crystal & space group & system & theory & EA [eV] \\
\hline
Bi2S3 & - & sheet & r2SCAN meta-GGA & 5.30 \\
Sn2Ge3Se2Te3 & Cm & (010) surface, 8.3 Å film & DFT (PBEsol) & 4.04 \\